Simulation summary

TaV (Cmmm) | DFT-r2SCAN (remark: 57% if the elements aren't told apart) | area fraction of the dominant facet family in the Wulff shape 34 %
CuNiPdO4 (P4122) | DFT-r2SCAN (remark: 59% if the elements aren't told apart) | area fraction of the dominant facet family in the Wulff shape 40 %